Calculated properties

When ZrTi2SnS8 [P3m1] is calculated with r2SCAN+D3(BJ), the cell length a is 3.546 Å and the c is 23.44 Å.
When a Pb-for-As substitution (site 1 of 2) in SrLaAs2O8 [I-4, #82] (sublattice concentration 1/4) is calculated with SCAN, the DOS near E_F (about ±0.4 eV) is 0.830 states/eV per atom.
When a Ca-for-Ba substitution in BaSi2 (barium disilicide) [P4332, #212] (sublattice concentration 1/16) is calculated with PBEsol, the substitutional energy is 0.26 eV.
We ran optB88-vdW on a (10-10) film of ZrNi2Si (about 10 Å thick (on the ordered crystal's own axes), with Pt for the outermost Ni) and found that its DOS near E_F (about ±0.2 eV) is 0.696 states/eV per atom.
We ran LDA on the Rb2TcCl2I4 (1 1 0) surface [C2/m, #12] (12.2 Å thick film) and found that its DOS near E_F (about ±0.2 eV) is 1.427 states/eV per atom.
When a neutral vacancy on the Ga sublattice (site 1 of 3) in Cu4Ga3AlO8 [P2/m, #10] (calculated in a cell of 32 atoms) is calculated with r2SCAN, the average outward relaxation of the first-neighbor shell around the defect is 0.123 Å and the largest atomic shift in the host crystal is 0.150 Å.
We ran LDA on InGa2N3 [Pmn21, #31] and found that its calculated width of the largest electronic gap close to E_F is 0.588 eV and its calculated energy of the lowest unoccupied state relative to the highest occupied state is 0.588 eV.
When Ni4AlGe [Pmc21] is calculated with HISS, the DOS near E_F (about ±0.4 eV) is 0.260 states/eV per atom.